Computed values

A Nbᵢ center in elemental silicon-I (charge +2, spin 3/2, about Td symmetry, nucleus: Si with 4 Si at 2.34 to 2.36 Å, 4.83 Å from the atom with the most spin, mean of 4 alike) was studied in PBEsol on HSE06 geometries (remark: sensitive to the k-mesh), where its spin-up minus spin-down electron count in the atom's Voronoi cell equals 0.027 electrons.